LiGe2N3 [Cmc21], (100) surface, ending in N over Ge, from the bulk band edges by HSE06 => electron affinity 3.2 eV
(10-1)-oriented BaYAgO3 surface [P21/m], outermost layer O, subsurface YO, from the bulk band edges by HSE06 => electron affinity 1.2 eV